DFT results

Calculations on a twofold-coordinated N with a dangling bond (bonded to two Si) near the Si3N4/Si(001) interface (3.3 Å into the amorphous Si3N4 from interface 1, total charge 0, reaction: N-H + H′2 → N-H′ + HH′) with RPBE (remark: one path at one site in one model; not checked against measurements) yield a reactant-state energy measured from the neutral passivated site and a gas-phase H2 molecule at infinite separation of 0.83 eV, a transition-state energy ETS referenced to the isolated neutral passivated dangling bond and H2(g) of 3.64 eV and an EFS relative to isolated neutral passivated site + H2(g) of 0.55 eV.
Calculations on near-interface trivalent silicon (two N back bonds, one O back bond), Si4O5N2 on Si(001) (4.1 Å into the amorphous Si4O5N2 from interface 1, total charge 0, reaction: Si-H + H′2 → Si-H′ + HH′) with r2SCAN+rVV10 (remark: one path at one site in one model; not checked against measurements) yield a reactant-state energy measured from the neutral passivated site and a gas-phase H2 molecule at infinite separation of -0.04 eV, a transition-state energy ETS referenced to the isolated neutral passivated dangling bond and H2(g) of 1.88 eV and an EFS relative to isolated neutral passivated site + H2(g) of -1.14 eV.
With r2SCAN+rVV10, we obtain for an As_2O≡Ga• centre near the interface of Al2O3 on cation-terminated In0.5Ga0.5As(001) (0.5 Å into the In0.5Ga0.5As from interface 2, the lower cation-terminated (001) face of In0.5Ga0.5As against Al2O3, total charge 0, reaction: Ga-H + H′2 → Ga-H′ + HH′) (remark: one path at one site in one model; the reactants have a lower arrangement; not checked against measurements) a reactant-state energy measured from the neutral passivated site and a gas-phase H2 molecule at infinite separation of 0.55 eV.
Calculations on a twofold-coordinated N with a dangling bond (bonded to two Si) near the Si2N2O/Si(001) interface (4.6 Å into the amorphous Si2N2O from interface 1, total charge 0, reaction: N-H + H′2 → N-H′ + HH′) with r2SCAN meta-GGA (remark: one path at one site in one model; not checked against measurements) yield a reactant-state energy measured from the neutral passivated site and a gas-phase H2 molecule at infinite separation of 0.50 eV and an EFS relative to isolated neutral passivated site + H2(g) of 0.50 eV.
With HISS, we obtain for Si dangling bond back-bonded to two Si and one O near the Al2O3/Si(001) interface (0.6 Å into the Si from interface 1, the upper (001) face of Si against Al2O3, total charge 0, reaction: Si-H + H′2 → Si-H′ + HH′) (remark: one path at one site in one model; the same calculation in HSE06 missed its lab check) a reactant-state energy measured from the neutral passivated site and a gas-phase H2 molecule at infinite separation of 0.16 eV, a transition-state energy ETS referenced to the isolated neutral passivated dangling bond and H2(g) of 2.45 eV and an EFS relative to isolated neutral passivated site + H2(g) of 0.16 eV.
Calculations on a Si dangling bond back-bonded to three O atoms near the interface of SiO2 on the polar (0001) and (000-1) faces of 4H-SiC (4.6 Å into the amorphous SiO2 from interface 1, the Si face, (0001), of 4H-SiC against SiO2, total charge 0, reaction: Si-H + H′2 → Si-H′ + HH′) with r2SCAN+rVV10 (remark: one path at one site in one model; the same calculation in HSE06 missed its lab check) yield a reactant-state energy measured from the neutral passivated site and a gas-phase H2 molecule at infinite separation of -0.11 eV, a transition-state energy ETS referenced to the isolated neutral passivated dangling bond and H2(g) of 2.71 eV and an EFS relative to isolated neutral passivated site + H2(g) of -0.07 eV.
With HSE06 hybrid DFT, we obtain for a near-interface Si dangling bond with three O neighbours in SiO2/Si(001) (model 2) (2.6 Å into the amorphous SiO2 from interface 1, total charge 0, reaction: Si-H + H′2 → Si-H′ + HH′) (remark: one path at one site in one model; this method missed its lab check) a reactant-state energy measured from the neutral passivated site and a gas-phase H2 molecule at infinite separation of 0.01 eV, a transition-state energy ETS referenced to the isolated neutral passivated dangling bond and H2(g) of 2.80 eV and an EFS relative to isolated neutral passivated site + H2(g) of 0.06 eV.
With r2SCAN+rVV10, we obtain for a threefold-coordinated N with a dangling bond (bonded to three Ga) near the Al2O3/GaN(0001) interface (1.1 Å into the GaN from interface 2, the N face, (000-1), of GaN against Al2O3, total charge 0, reaction: N-H + H′2 → N-H′ + HH′) (remark: one path at one site in one model; not checked against measurements) a reactant-state energy measured from the neutral passivated site and a gas-phase H2 molecule at infinite separation of 1.28 eV, a transition-state energy ETS referenced to the isolated neutral passivated dangling bond and H2(g) of 3.12 eV and an EFS relative to isolated neutral passivated site + H2(g) of 1.28 eV.